* Hf4Al5 in I4/mmm, (001) surface: r²SCAN E_surf 1.95 J m⁻²
* rhombohedral B2Mo(01-15) surface: r²SCAN E_surf 2.93 J m⁻²
* IrSbSm(201) surface in Pnma: r2SCAN+rVV10 E_surf 1.45 J m⁻²
* TlSe-type GaInSe2(100) surface: r2SCAN+rVV10 (remark: perhaps lowered by a distortion) E_surf 0.32 J m⁻²
* HgMg2Se5Zn2(001) surface in I-4m2: r²SCAN E_surf 0.23 J m⁻²
* Ba2InNbO6 in Fm-3m, (100) surface: r²SCAN E_surf 1.15 J m⁻²
* D019 Al3Y(0001) surface in P63/mmc: r²SCAN E_surf 1.40 J m⁻²
* LaNi3Ge2 in P63/mmc, (10-12) surface, no spin: r²SCAN E_surf 1.49 J m⁻²